crystal  space group  system  functional  average DOS within approximately ±0.4 eV of the Fermi level [states/eV per atom]
Hf8C3As2N3  P-3m1  -  GGA-PBEsol  0.268
monoclinic Ag8SnSr3  Cm  neutral Ar interstitial (Ar_i), 36-site supercell  BEEF-vdW  0.416
tetragonal Re4Si2Y  P42/mnm  Pb substitutional on Si (PbSi), 1-in-8 replacement  HSE12s  0.349
PtNi5Al6  P4/mmm  neutral Al vacancy (site 3 of 3), 48-atom cell  r²SCAN  0.434
orthorhombic SiTaW  Pnma  neutral W vacancy (VW), 24-site supercell  GGA-PBEsol  0.499
monoclinic In3SbTe2  C2/m  -  SOGGA11  0.290
AlC3Ta4 MAX phase  -  Ge substitutional on C (GeC) (site 1 of 2), x_Ge = 16.7%  HISS  0.383
Si7C3  Cm  Al substituting for Si (site 4 of 7), 1 in 21  SG4  0.151